DFT results

According to r2SCAN+rVV10 with HSE06 band edges, Pnna BiNbO4(010) contacted by P6_3/mmc Nb4AlC3(0001) (remark: this method failed a lab check: a barrier's change between two metals on one substrate) has an electron barrier of 0.162 eV and a hole barrier of 3.98 eV.
At the r2SCAN+rVV10 with HSE06 band edges level, F-43m Li2AgSb(110) contacted by I4/mmm Gd2BiO2(001) (remark: this method failed a lab check: a barrier's change between two metals on one substrate; 4f levels left out) shows an electron barrier of 0.942 eV and a hole barrier of -0.276 eV.
At the r2SCAN with HSE06 band edges level, the Hf2Si/Ge(110) interface shows an electron barrier of 0.475 eV and a hole barrier of 0.177 eV.
According to r2SCAN with hybrid band edges, the 4H-SiC–a-Ca0.5La0.5O1.07N0.12 interface (remark: a learned potential made the glass; this method failed a lab check: barrier for electrons) has an electron barrier of -0.474 eV.
At the r2SCAN+rVV10 with HSE06 band edges level, Pnma La2TiO5(001) contacted by Fd-3m HfW2(110) (remark: this method failed a lab check: a barrier's change between two metals on one substrate) shows an electron barrier of 0.870 eV and a hole barrier of 4.23 eV.
At the r2SCAN+rVV10 with HSE06 band edges level, Fm-3m Rh(111) on P-3m1 BaMg2As2(0001) (remark: this method failed a lab check: a barrier's change between two metals on one substrate) shows an electron barrier of 0.566 eV and a hole barrier of 1.01 eV.
According to r2SCAN with HSE06 band edges, the ZrC/Si(001) interface (remark: this method failed a lab check: a barrier's change between two nitrides or other such compounds on Si or Ge) has an electron barrier of 0.272 eV and a hole barrier of 0.847 eV.
According to r2SCAN+rVV10 with HSE06 band edges, R-3 Pd20Te7(01-12) on Cmce FeSi2(110) (remark: this method failed a lab check: a barrier's change between two metals on one substrate) has an electron barrier of 1.16 eV and a hole barrier of 0.461 eV.
At the r2SCAN with HSE06 band edges level, the ScAs/AlP(110) interface (remark: this method failed a lab check: a barrier's change between two contacts on one III–V crystal; this method failed a lab check: a barrier's change between two nitrides or other such compounds on Si or Ge) shows an electron barrier of 0.965 eV and a hole barrier of 1.29 eV.
At the r2SCAN+rVV10 with HSE06 band edges level, C2/m CuAl(001) on P4mm BaTiO3(100) (remark: this method failed a lab check: a barrier's change between two metals on one substrate) shows an electron barrier of 0.138 eV and a hole barrier of 3.15 eV.
According to r2SCAN+rVV10 with HSE06 band edges, P2_1/m PbTi3O7(101) contacted by Pnma Co2Si(100) (remark: this method failed a lab check: a barrier's change between two metals on one substrate) has an electron barrier of 0.828 eV and a hole barrier of 2.46 eV.
According to r2SCAN+rVV10 with HSE06 band edges, P42/mnm MoO2(100) on R-3m RbNdO2(0001) (remark: this method failed a lab check: a barrier's change between two metals on one substrate; 4f levels left out) has an electron barrier of 4.06 eV and a hole barrier of 0.725 eV.
According to r2SCAN+rVV10 with HSE06 band edges, R-3c Fe2O3(01-12) contacted by P-6m2 WC(11-20) (remark: this method failed a lab check: a barrier's change between two metals on one substrate) has an electron barrier of 1.05 eV and a hole barrier of 2.40 eV.
According to r2SCAN+rVV10 with HSE06 band edges, Fm-3m KF(100) contacted by Pm-3m Pd3Sn(100) (remark: this method failed a lab check: a barrier's change between two metals on one substrate) has an electron barrier of 3.55 eV and a hole barrier of 4.85 eV.
At the r2SCAN+rVV10 with HSE06 band edges level, R3m BaTiO3(11-20) contacted by Fm-3m HfN(100) (remark: this method failed a lab check: a barrier's change between two metals on one substrate) shows an electron barrier of 0.199 eV and a hole barrier of 3.47 eV.
According to r2SCAN+rVV10 with HSE06 band edges, Pm-3m VIr3(111) on C2/c Nb2O5(100) (remark: this method failed a lab check: a barrier's change between two metals on one substrate) has an electron barrier of 0.792 eV and a hole barrier of 3.32 eV.